Formula & Symmetry & Functional & Computed smallest direct gap from G0W0 with spin-orbit coupling [eV] & Computed direct QP gap minus fundamental QP gap (G_0W_0, SOC included) [eV] \\
\hline
Ba1 F5 La1 & P21/m, No. 11 & G0W0 from r2SCAN (with r2SCAN's spin-orbit coupling added) & 11.45 & 0.01 \\
As1 Au1 S1 & Pca21, No. 29 & G0W0 from r2SCAN (with r2SCAN's spin-orbit coupling added) & 1.01 & 0.27 \\
As3 P1 Si2 Zn2 & C2, No. 5 & G0W0 from r2SCAN (with r2SCAN's spin-orbit coupling added) & 1.90 & 0.00 \\
S1 Se1 Tl1 & C2, No. 5 & G0W0 from r2SCAN (with r2SCAN's spin-orbit coupling added) & 1.79 & 0.27 \\
As4 Ca1 Hg1 Sn2 & I-4, No. 82 & G0W0 from r2SCAN (with r2SCAN's spin-orbit coupling added) & 0.31 & 0.00 \\